Calculations on an O atom (bonded to 3 Al at 1.80 to 1.85 Å; 4.0 Å from the defect's centre; 2.8 Å into the amorphous Al2O3 from the interface) at an O vacancy (charge +2; 0.5 Å into the amorphous Al2O3 from the interface) in a stack of amorphous ZrO2 film on amorphous Al2O3 with r²SCAN ΔSCF on HSE06 geometries (remark: atoms' shifts narrowly missed their lab check; one small model of the interface; includes a wider rearrangement of the stack; includes this model's interface dipole; not converged with the cell's size) yield an E_B − ⟨E_B⟩ for O 1s (average taken inside the amorphous ZrO2 without the defect) of 1.23 eV.
With HSE06 ΔSCF on r²SCAN geometries, we obtain for an O atom (neighbours Ga at 1.81 Å (which has 4 O), Ga at 1.89 Å (5 O), Ga at 1.96 Å (5 O); 2.74 Å from the defect) at an O vacancy holding one H (charge +1; as H on metal; the missing O was bonded to 3 Ga; nearest metals Ga at 1.9 Å, Ga at 2.0 Å, Ga at 2.1 Å, Ga at 3.0 Å and Ga at 3.5 Å) in non-crystalline Ga-Zn oxide of metal composition Ga:Zn = 5:1 (remark: not checked against measurements; a learned potential made the glass; without the cell's charged background, about 0.2 eV higher per unit of positive charge) a ΔBE(O 1s) relative to the O mean in the defect-free film of -0.28 eV.
With HSE06 ΔSCF on r²SCAN geometries, we obtain for an O atom (neighbours Ga at 1.83 Å (which has 4 O), Ga at 2.01 Å (6 O), In at 2.11 Å (5 O)) in non-crystalline In-Ga oxide of metal composition In:Ga = 1:1 (sample 5, generated by quenching, no defect introduced) (remark: not checked against measurements; a learned potential made the glass) a ΔBE(O 1s) relative to the O mean in the defect-free film of -0.21 eV.
Calculations on an O atom (bonded to C, and to 3 Ta of the surface) of intact adsorbed HCOOH on bare Ta(110) (coverage 0.81 per nm²) with r²SCAN ΔSCF on r²SCAN+rVV10 geometries (remark: not checked against measurements) yield an O 1s binding energy shift relative to O bonded to C in gas-phase HCOOH (work function of the adsorbate-free surface added) of -1.82 eV, an O 1s BE shift, initial-state part (adsorbate-free surface WF added, reference: O bonded to C in gas-phase HCOOH) of 2.44 eV and an electronic relaxation part of the work-function-corrected oxygen 1s XPS shift vs. O attached to C in HCOOH vapour (Φ of the adsorbate-free surface added) of -4.26 eV.
With PBEsol ΔSCF on r²SCAN geometries, we obtain for Ti on Si's site next to interstitial O in 4H-SiC [P63mc] (4H polytype, charge 0, on the C site with 4 Si at 1.88 to 1.90 Å and the Si site with 4 C at 1.88 to 1.89 Å, atom: O with 1 C at 1.41 Å, 1 Si at 1.62 Å and 1 Ti at 1.91 Å, part of the defect) (remark: such values missed their lab check) an O 1s core-level binding energy shift relative to substitutional O on the C site in charge state +2 of -1.32 eV.
Calculations on an O atom (bonded to 1 H at 0.99 Å, 1 Al at 1.99 Å, 1 Zn at 2.07 Å and 1 In at 2.39 Å; bonded to the added H; 0.7 Å into the amorphous In3GaZn2O8 from the interface) at an In vacancy with added 2 H (charge +1; 1.5 Å into the amorphous In3GaZn2O8 from the interface) in a stack of amorphous Al2O3 on amorphous In3GaZn2O8 with PBEsol ΔSCF on HSE06 geometries (remark: atoms' shifts narrowly missed their lab check; one small model of the interface; includes a wider rearrangement of the stack) yield an E_B − ⟨E_B⟩ for O 1s (average taken inside the amorphous In3GaZn2O8 without the defect) of 1.30 eV, an oxygen 1s chemical shift excluding final-state screening, referred to the average photoemission line inside the amorphous In3GaZn2O8 film without the defect of 0.35 eV and an O 1s final-state shift, referenced to the mean peak position in the interior of the pristine amorphous In3GaZn2O8 of 0.95 eV.
With HSE06 ΔSCF on r²SCAN geometries, we obtain for an O atom (neighbours Zn at 1.99 Å (which has 4 O), In at 2.12 Å (4 O), In at 2.19 Å (6 O), In at 2.29 Å (5 O); 2.43 Å from the defect) at an O vacancy holding one H (charge +1; as H on metal; the missing O was bonded to 4 In; nearest metals In at 2.1 Å, In at 2.2 Å, In at 2.4 Å, In at 2.7 Å and Zn at 3.0 Å) in amorphous 2:1:3 indium-gallium-zinc oxide (remark: not checked against measurements; a learned potential made the glass; without the cell's charged background, about 0.2 eV higher per unit of positive charge) a ΔBE(O 1s) relative to the O mean in the defect-free film of 0.41 eV.
With r²SCAN ΔSCF, we obtain for phosphorus on the silicon site paired with a missing hafnium atom in hafnon (HfSiO4) (charge -3, atom: O with 1 P at 1.50 Å and 1 Hf at 2.09 Å, 1.5 Å from the defect) (remark: such values missed their lab check) an O 1s core-level shift relative to the perfect crystal of -0.57 eV, an initial-state contribution to the O 1s core-level shift relative to the perfect crystal of -0.87 eV and a final-state term of the O 1s CLS (referenced to the defect-free bulk) of 0.30 eV.
With PBEsol ΔSCF on HSE06 geometries, we obtain for an O atom (bonded to 3 Zn at 1.84 to 2.28 Å and 1 In at 2.20 Å; 2.6 Å from the defect's centre; 2.8 Å into the amorphous InGaZn4O7 from the interface) at an O vacancy (charge +2; 2.2 Å into the amorphous InGaZn4O7 from the interface) in a stack of amorphous Al2O3 film on amorphous InGaZn4O7 (remark: atoms' shifts narrowly missed their lab check; one small model of the interface) an O 1s binding energy shift with respect to the same atom without the defect of 1.00 eV, an O 1s core-level shift in the initial-state approximation, with respect to the same atom in the absence of the defect of 1.04 eV and an O 1s ΔBE, final-state part (with defect minus without, same atom) of -0.04 eV.
With HSE06 ΔSCF, we obtain for an O atom (bonded to 2 Si at 1.61 to 1.62 Å with an angle of 142°; 4.8 Å from the defect's centre; 1.1 Å into the amorphous SiO2 from the Si0.75Ge0.25/SiO2 interface at the channel's upper face) at a Si vacancy with added 3 H (charge +1; 2.9 Å into the Si0.75Ge0.25 from the Si0.75Ge0.25/SiO2 interface at the channel's upper face) in a stack of HfO2/SiO2 on strained Si0.75Ge0.25(001) with the in-plane lattice constant of Si (remark: atoms' shifts narrowly missed their lab check; one small model of the interface; the alloy is an ordered stand-in) an O 1s binding energy shift with respect to the same atom without the defect of 0.11 eV.
With r²SCAN ΔSCF, we obtain for an O atom (neighbours Zn at 1.89 Å (which has 4 O), Zn at 1.91 Å (5 O), In at 2.10 Å (6 O); 3.59 Å from the defect) at an O vacancy with one H 3.3 Å away (charge -1; as H on metal; the missing O was bonded to 3 In and 1 Zn; the metals nearest to the vacant site are In at 1.7 Å, In at 2.1 Å, In at 2.5 Å, In at 2.7 Å and Zn at 3.7 Å) in amorphous 3:1:2 indium-gallium-zinc oxide (remark: not checked against measurements; a learned potential made the glass; it may ionize in a larger cell; metals trap two of the electrons, and in HSE06 such forms are almost never as stable as charge +1; without the cell's charged background, about 0.2 eV higher per unit of positive charge) a ΔBE(O 1s) relative to the O mean in the defect-free film of -0.81 eV.
Calculations on a surface O atom (bonded to 2 La, and to Zr of the adsorbate; 0.2 Å below the adsorbate-free surface's top heavy atom) beside the adsorbed product of the step O-Zr(NMe2)3* + H2O → O-Zr(NMe2)2(OH)* + HNMe2 (earlier: Zr(NMe2)4 binds at O-H and loses NMe2 as HNMe2) on hydroxylated (0001) slab of hexagonal La2O3 (OH coverage: 10.0 nm⁻²) (adsorption density 0.83 nm⁻²) with PBEsol ΔSCF on r²SCAN+rVV10 geometries (remark: its lab check passed, but had no case like this; one of several forms of this termination; the surface is metastable, as it has a lower form; the substrate's O line converged slowly; the product may have lower forms; a little less sure, as it converged slowly) yield a XPS chemical shift of O 1s from the substrate component of 0.27 eV.
With LAK ΔSCF on r²SCAN geometries, we obtain for the O atom (of those within 4 Å) whose 1s level changes most at an O vacancy holding two H (charge 0) in amorphous 1:3:2 indium-gallium-zinc oxide (remark: not checked against measurements; a learned potential made the glass; some sites aren't minima in HSE06; some sites include a lasting rearrangement of the glass) an average O 1s binding energy shift of 8 sites with respect to the O average in the defect-free film of -0.28 eV, an O 1s core-level shift (CLS) from the mean O 1s BE of the defect-free film, minimum across 8 sites of -1.16 eV, a maximum ΔE_B(O 1s) over 8 sites, referenced to the mean for O in the defect-free film of 0.42 eV and a 1-sigma scatter of the oxygen 1s core-electron binding energy shift (ΔCEBE) across 8 sites of 0.45 eV.
With LAK ΔSCF on r²SCAN geometries, we obtain for an O atom (neighbours In at 2.11 Å (which has 5 O), In at 2.15 Å (6 O), In at 2.26 Å (6 O); 2.81 Å from the defect) at an O vacancy with one H 2.5 Å away (charge -1; as H on metal; the missing O was bonded to 4 In; the metals nearest to the vacant site are In at 1.6 Å, In at 1.9 Å, In at 2.4 Å, In at 2.6 Å and Zn at 3.6 Å) in non-crystalline In-Zn oxide of metal composition In:Zn = 2:1 (remark: not checked against measurements; a learned potential made the glass; it may ionize in a larger cell; metals trap two of the electrons, and in HSE06 such forms are almost never as stable as charge +1; without the cell's charged background, about 0.2 eV higher per unit of positive charge) a ΔBE(O 1s) relative to the O mean in the defect-free film of -0.77 eV.
Calculations on an O atom (bonded to 1 H at 1.00 Å, 2 Zn at 2.04 to 2.05 Å and 1 In at 2.14 Å; bonded to the added H; 2.2 Å into the amorphous InGaZn4O7 from the interface) at an O vacancy with added 2 H (charge +4; 2.0 Å into the amorphous InGaZn4O7 from the interface) in a stack of amorphous HfO2 film on amorphous InGaZn4O7 with HSE06 ΔSCF (remark: atoms' shifts narrowly missed their lab check; one small model of the interface; includes a wider rearrangement of the stack; the passivant doesn't stay bonded at the defect) yield an E_B − ⟨E_B⟩ for O 1s (average taken inside the amorphous InGaZn4O7 without the defect) of 2.05 eV.
With LAK ΔSCF on r²SCAN geometries, we obtain for an O atom (neighbours Zn at 1.97 Å (which has 4 O), In at 2.11 Å (5 O), In at 2.18 Å (6 O), In at 2.61 Å (4 O); 2.88 Å from the defect) at an O vacancy with one H 2.0 Å away (charge -1; as H on metal; the missing O was bonded to 1 In and 3 Zn; the metals nearest to the vacant site are In at 1.6 Å, Zn at 1.9 Å, Zn at 2.1 Å, Zn at 2.6 Å and Zn at 3.3 Å) in non-crystalline In-Zn oxide of metal composition In:Zn = 1:1 (remark: not checked against measurements; a learned potential made the glass; it may ionize in a larger cell; metals trap two of the electrons, and in HSE06 such forms are almost never as stable as charge +1; without the cell's charged background, about 0.2 eV higher per unit of positive charge) a ΔBE(O 1s) relative to the O mean in the defect-free film of -0.21 eV.
Calculations on a hydroxyl's O at interstitial H (charge -1; with two electrons trapped on metals) in InGaZnO4 (amorphous, quench rate = 3 K/ps) with r²SCAN ΔSCF (remark: a learned potential made the glass; without the cell's charged background, about 0.2 eV higher per unit of positive charge; some sites may ionize in a larger cell; some sites aren't minima in HSE06; most sites include a lasting rearrangement of the glass; most sites are probably less stable than at charge +1) yield a relative O 1s binding energy (O mean in the defect-free film set to zero), mean across the 4 sites with 1 In + 1 Zn coordination of 0.31 eV.
Calculations on an O atom (bonded to C and Ti) of intact adsorbed Ti(OMe)4 on Ir(111) surface with a 1/4 ML (2×2) oxygen overlayer in fcc hollow sites (adsorption density 0.98 nm⁻²) with r²SCAN ΔSCF on r²SCAN+rVV10 geometries (remark: not checked against measurements; a bond of the surface opens) yield a core-level O 1s binding-energy shift (relative to O bonded to C and Ti in gaseous Ti(OMe)4, after adding the adsorbate-free surface's work function) of 0.09 eV, an initial-state part of the O 1s shift (relative to O bonded to C and Ti in gaseous Ti(OMe)4, after adding the adsorbate-free surface's work function) of 1.84 eV and a final-state (screening) part of the O 1s shift (relative to O bonded to C and Ti in gaseous Ti(OMe)4, after adding the adsorbate-free surface's work function) of -1.75 eV.
Calculations on an O atom (in C2H6O2Sb; bonded to C and Sb; accepting an H bond from O) of the adsorbed product of the step O-Sb(OEt)2* + H2O → O-Sb(OH)(OEt)* + EtOH (earlier: Sb(OEt)3 binds at O-H and loses OEt as EtOH) on α-cristobalite SiO2(101) slab with single (Q3) silanols at a coverage of 4.9 nm⁻² (adsorption density 0.61 nm⁻²) with PBEsol ΔSCF on r²SCAN+rVV10 geometries (remark: not checked against measurements; the product may have lower forms; less sure, as electrons probably drifted into a level that the hole pulls down) yield a core-level O 1s binding-energy shift (relative to O bonded to C and Sb in gaseous Sb(OEt)3) of 0.68 eV.
With r²SCAN ΔSCF on HSE06 geometries, we obtain for an O atom (bonded to 3 Al at 1.78 to 1.81 Å; 2.6 Å from the defect's centre; 5.3 Å into the amorphous Al2O3 from the other interface) at an O vacancy with added N (charge -1; 5.4 Å into the amorphous Al2O3 from the interface) in a stack of amorphous Al2O3 film on amorphous InGa3Zn2O8 (remark: atoms' shifts narrowly missed their lab check; one small model of the interface; includes a wider rearrangement of the stack) an O 1s binding energy shift with respect to the same atom without the defect of -0.35 eV.
With HSE06 ΔSCF on r²SCAN geometries, we obtain for an O atom (neighbours Zn at 1.89 Å (which has 4 O), In at 2.02 Å (4 O), In at 2.11 Å (5 O); 3.56 Å from the defect) at an O vacancy holding one H (charge +1; as H on metal; the missing O was bonded to 1 In, 2 Ga and 1 Zn; nearest metals Ga at 1.8 Å, In at 2.0 Å, Ga at 2.6 Å, Zn at 3.1 Å and Ga at 3.2 Å) in amorphous 3:2:1 indium-gallium-zinc oxide (remark: not checked against measurements; a learned potential made the glass; without the cell's charged background, about 0.2 eV higher per unit of positive charge) a ΔBE(O 1s) relative to the O mean in the defect-free film of 0.09 eV.
With HSE06 ΔSCF, we obtain for an O atom (bonded to 2 Si at 1.63 to 1.64 Å with an angle of 130°; 2.0 Å from the defect's centre; 2.4 Å into the amorphous SiO2 from the interface) at a Si dangling bond (backed by three O) with added F (charge 0; 4.0 Å into the amorphous SiO2 from the interface) in a stack of SiO2/Si(001) (model 4) (remark: atoms' shifts narrowly missed their lab check; one small model of the interface) an O 1s binding energy shift with respect to the same atom without the defect of 0.31 eV.
With HSE06 ΔSCF on HSE06+D3(BJ) geometries, we obtain for an O atom (bonded to 1 H at 0.96 Å and 2 Hf at 2.09 to 2.26 Å; bonded to the added H; 1.3 Å into the amorphous HfO2 from the interface) at interstitial H (charge +1; 0.5 Å into the amorphous HfO2 from the interface) in a stack of a-HfO2 on monolayer WS2 (remark: atoms' shifts narrowly missed their lab check; one small model of the interface) an O 1s binding energy shift with respect to the same atom without the defect of 2.39 eV.
With HSE06 ΔSCF on r²SCAN geometries, we obtain for the O atom (of those within 4 Å) whose 1s level changes most at an O vacancy holding one H (charge -1; with two electrons trapped on metals) in amorphous 2:3:1 indium-gallium-zinc oxide (remark: not checked against measurements; a learned potential made the glass; without the cell's charged background, about 0.2 eV higher per unit of positive charge; some sites may ionize in a larger cell; some sites aren't minima in HSE06; some sites include a lasting rearrangement of the glass; most sites are probably less stable than at charge +1) a relative O 1s binding energy (O mean in the defect-free film set to zero), mean across the 3 sites with 1 In + 2 Ga coordination of -0.39 eV and an O 1s core-level shift (CLS) averaged over the 3 sites with 1 In, 1 Ga and 1 Zn as bonded neighbours, referenced to the mean O binding energy in the defect-free film of -0.38 eV.